First-principles data

| Crystal | Space group | Theory | Result |
|---|---|---|---|
| LaPdCu₂Ga₂ | Cmmm | DFT-r2SCAN | states at the Fermi level per eV per atom of its element (La 5d) 1.17; states at the Fermi level per eV per atom of its element (La 4f) 0.080; states at the Fermi level per eV per atom of its element (Pd 4d) 0.27; states at the Fermi level per eV per atom of its element (Cu 3d) 0.13; states at the Fermi level per eV per atom of its element (Ga 4s) 0.059; states at the Fermi level per eV per atom of its element (Ga 4p) 0.38 |
| Ti₃Ni₂IrGa₃ | P6̄2m | DFT-r2SCAN | states at the Fermi level per eV per atom of its element (Ti 3d) 0.57; states at the Fermi level per eV per atom of its element (Ni 3d) 0.45; states at the Fermi level per eV per atom of its element (Ir 5d) 0.26; states at the Fermi level per eV per atom of its element (Ga 4s) 0.011; states at the Fermi level per eV per atom of its element (Ga 4p) 0.16 |
| Pt₂PTe₂ | P6₃/mmc | r²SCAN+rVV10 | states at the Fermi level per eV per atom of its element (P 3p) 0.32; states at the Fermi level per eV per atom of its element (Pt 5d) 0.40; states at the Fermi level per eV per atom of its element (Te 5s) 0.026; states at the Fermi level per eV per atom of its element (Te 5p) 0.58 |
| Ba₂Pd₃Ga₂ | C2/m | DFT-r2SCAN | states at the Fermi level per eV per atom of its element (Ba 5d) 0.70; states at the Fermi level per eV per atom of its element (Pd 4d) 0.22; states at the Fermi level per eV per atom of its element (Ga 4s) 0.060; states at the Fermi level per eV per atom of its element (Ga 4p) 0.69 |
| ScMgZn₄ | P6/mmm | DFT-r2SCAN | states at the Fermi level per eV per atom of its element (Sc 3d) 1.26; states at the Fermi level per eV per atom of its element (Zn 3d) 0.009 |
| Zr₂CBi | P6₃/mmc | DFT-r2SCAN | states at the Fermi level per eV per atom of its element (Zr 4d) 0.57; states at the Fermi level per eV per atom of its element (C 2p) 0.066; states at the Fermi level per eV per atom of its element (Bi 6s) 0.017; states at the Fermi level per eV per atom of its element (Bi 6p) 0.52 |
| Y₄SnBiN | Cmcm | r²SCAN+rVV10 | states at the Fermi level per eV per atom of its element (Y 4d) 0.62; states at the Fermi level per eV per atom of its element (Sn 5s) 0.007; states at the Fermi level per eV per atom of its element (Sn 5p) 0.13; states at the Fermi level per eV per atom of its element (Bi 6s) 0.007; states at the Fermi level per eV per atom of its element (Bi 6p) 0.072; states at the Fermi level per eV per atom of its element (N 2p) 0.050 |
| La₂Ir₄InGe₃ | P4̄m2 | DFT-r2SCAN | states at the Fermi level per eV per atom of its element (La 5d) 0.73; states at the Fermi level per eV per atom of its element (La 4f) 0.10; states at the Fermi level per eV per atom of its element (Ir 5d) 0.51; states at the Fermi level per eV per atom of its element (In 5s) 0.058; states at the Fermi level per eV per atom of its element (In 5p) 0.51; states at the Fermi level per eV per atom of its element (Ge 4s) 0.047 |
| Li₂CaUTe₄ | P2/m | r²SCAN+rVV10 | states at the Fermi level per eV per atom of its element (Ca 3d) 0.062; states at the Fermi level per eV per atom of its element (U 6d) 0.062; states at the Fermi level per eV per atom of its element (U 5f) 1.33; states at the Fermi level per eV per atom of its element (Te 5s) 0.003; states at the Fermi level per eV per atom of its element (Te 5p) 0.096 |
| PtCuAu | Cmcm | DFT-r2SCAN | states at the Fermi level per eV per atom of its element (Pt 5d) 0.50; states at the Fermi level per eV per atom of its element (Cu 3d) 0.16; states at the Fermi level per eV per atom of its element (Au 5d) 0.14 |
| Mg2Rh4InSn | P4/mmm | DFT-r2SCAN | states at the Fermi level per eV per atom of its element (Rh 4d) 0.24; states at the Fermi level per eV per atom of its element (In 5s) 0.032; states at the Fermi level per eV per atom of its element (In 5p) 0.13; states at the Fermi level per eV per atom of its element (Sn 5s) 0.025; states at the Fermi level per eV per atom of its element (Sn 5p) 0.15 |
| TaV₄B₆ | Cmmm | DFT-r2SCAN | states at the Fermi level per eV per atom of its element (Ta 5d) 0.35; states at the Fermi level per eV per atom of its element (V 3d) 0.70; states at the Fermi level per eV per atom of its element (B 2p) 0.051 |
| Th2Fe17H3 | R-3m | DFT-r2SCAN | states at the Fermi level per eV per atom of its element (Th 6d) 0.40; states at the Fermi level per eV per atom of its element (Th 5f) 0.27; states at the Fermi level per eV per atom of its element (Fe 3d) 0.44; states at the Fermi level per eV per atom of its element (H 1s) 0.064 |
| BaAu₂Sn₂ | P4/nmm | DFT-r2SCAN | states at the Fermi level per eV per atom of its element (Ba 5d) 0.47; states at the Fermi level per eV per atom of its element (Au 5d) 0.11; states at the Fermi level per eV per atom of its element (Sn 5s) 0.067; states at the Fermi level per eV per atom of its element (Sn 5p) 0.53 |
| CaLaMgZn | P4mm | DFT-r2SCAN | states at the Fermi level per eV per atom of its element (Ca 3d) 0.63; states at the Fermi level per eV per atom of its element (La 5d) 1.43; states at the Fermi level per eV per atom of its element (La 4f) 0.15; states at the Fermi level per eV per atom of its element (Zn 3d) 0.011 |
| HfCu₂Ag | Fm3̄m | DFT-r2SCAN | states at the Fermi level per eV per atom of its element (Hf 5d) 1.39; states at the Fermi level per eV per atom of its element (Cu 3d) 0.14; states at the Fermi level per eV per atom of its element (Ag 4d) 0.067 |
| PdAuZn₆ | P4/mmm | DFT-r2SCAN | states at the Fermi level per eV per atom of its element (Pd 4d) 0.11; states at the Fermi level per eV per atom of its element (Au 5d) 0.048; states at the Fermi level per eV per atom of its element (Zn 3d) 0.005 |
| MgTi₃Rh₄ | R3̄m | DFT-r2SCAN | states at the Fermi level per eV per atom of its element (Ti 3d) 1.60; states at the Fermi level per eV per atom of its element (Rh 4d) 0.84 |
| NiIr3 | C2/m | DFT-r2SCAN | states at the Fermi level per eV per atom of its element (Ni 3d) 1.16; states at the Fermi level per eV per atom of its element (Ir 5d) 0.78 |
| IrPtGa₄ | I4₁/amd | DFT-r2SCAN | states at the Fermi level per eV per atom of its element (Ir 5d) 0.54; states at the Fermi level per eV per atom of its element (Pt 5d) 0.27; states at the Fermi level per eV per atom of its element (Ga 4s) 0.058; states at the Fermi level per eV per atom of its element (Ga 4p) 0.35 |
| SrIr₄SnP₂ | P4/mmm | DFT-r2SCAN | states at the Fermi level per eV per atom of its element (Sr 4d) 0.13; states at the Fermi level per eV per atom of its element (Ir 5d) 0.30; states at the Fermi level per eV per atom of its element (Sn 5s) 0.073; states at the Fermi level per eV per atom of its element (Sn 5p) 0.092; states at the Fermi level per eV per atom of its element (P 3p) 0.34 |
| FeRh₃Zn₂ | P4/mmm | DFT-r2SCAN | states at the Fermi level per eV per atom of its element (Fe 3d) 0.14; states at the Fermi level per eV per atom of its element (Rh 4d) 0.33; states at the Fermi level per eV per atom of its element (Zn 3d) 0.015 |
| CaCu₂ZnAl | Imm2 | DFT-r2SCAN | states at the Fermi level per eV per atom of its element (Ca 3d) 0.68; states at the Fermi level per eV per atom of its element (Cu 3d) 0.10; states at the Fermi level per eV per atom of its element (Zn 3d) 0.012; states at the Fermi level per eV per atom of its element (Al 3p) 0.64 |
| CsCuPaS₄ | P2₁/m | r²SCAN+rVV10 | states at the Fermi level per eV per atom of its element (Cu 3d) 0.12; states at the Fermi level per eV per atom of its element (Pa 6d) 0.024; states at the Fermi level per eV per atom of its element (Pa 5f) 0.20; states at the Fermi level per eV per atom of its element (S 3p) 0.11 |